First-principles data

PbGeO3 [R-3c], neutral Pb-on-Ge antisite, 40-atom cell, from the pure elements
functional: PBEsol+D3
remark: doubtful: it includes the strain energy of another functional's geometry
energy of formation: 3.29 eV

HfMoO5 [Pmn21]
functional: PET-MAD-S 1.6 (machine-learned potential)
lowest zone-centre optic mode frequency (negative when imaginary): -125.3 cm^-1

Ga1 In1 Se2 [Cm], atomically thin sheet, 2 layers thick
functional: PBE+D3(BJ)
conduction band minimum below the vacuum level: 4.35 eV

Al2 As1 N1 [Cm]
functional: DFT-PBEsol
cell volume per atom: 15.6 A^3/atom

N1 O1 Ta1 (001) surface [C2/m], 6.4-Å-thick slab
functional: rev-vdW-DF2
remark: doubtful: it includes the strain energy of another functional's geometry
specific surface energy: 1.41 J/m2

Hf1 Se4 Zr1 [C2/m], atomically thin sheet, 2 layers thick
functional: PBE+D3(BJ)
cleaving energy: 0.45 J/m2

Cd1 Ge1 O7 Si1 Sn1 [P1]
functional: DFT-PBE
remark: doubtful
reciprocal of the direction-averaged inverse hole effective mass: 2.829 m₀

zincblende BeS (110) surface, 15.5-Å-thick slab
functional: DFT-r2SCAN
specific surface energy: 0.70 J/m2